Simulation summary

We ran HSE06 on Li2HgSiO4 in Pmn21, orthorhombic and found that its calculated band gap is 3.10 eV.
When Zr9Mo4Co in P63/mmc, hexagonal is calculated with r2SCAN, the calculated band gap is 0.00 eV.